Simulation summary

When substitutional calcium on the barium site (CaBa) in Ba$_{3}$N (P6$_{3}$/mcm) (5.56% Ca) is calculated with DFT (PBE), the lattice constant a is 7.639 Å, the c is 7.009 Å, the avg. dopant–NN distance (2 neighbors) is 2.416 Å and the relative change in volume per atom is -1.926 %.